Simulation summary

| compound | space group | system | functional | remark | result |
|---|---|---|---|---|---|
| single Ni atom on freestanding 1T-ZrS2 monolayer with one S vacancy in the top S layer | - | - | RPBE on r²SCAN+rVV10 geometries | not checked against measurements | activation energy for passing through the sheet from above, starting from the landing site 1.51 eV; activation energy for passing through the sheet from below, starting from the landing site 2.18 eV |
| magnesium nickel phosphide Mg2Ni3P | R-3m | r²SCAN geometry | LAK | - | ρλ along the a axis at constant λ 17.7 ×10⁻¹⁶ Ω m²; resistivity–mean free path product for transport along c, constant-λ approximation 6.01 ×10⁻¹⁶ Ω m²; ratio λ/⟨σ⟩ of mean free path to direction-averaged conductivity (constant λ) 10.7 ×10⁻¹⁶ Ω m² |